DFT results

r²SCAN+rVV10 predicts that a single Mo adatom on the Al(111) surface whose outermost layer is one-quarter Ru (remark: not checked against measurements; the adatom is metastable, as it's lower once it enters or rearranges the surface; a lower route may have been missed; the adatom is partly embedded, or the surface buckles under it; functionals disagree on its spin; the added element's arrangement is assumed) has a barrier for exchange with a surface atom of 0.678 eV.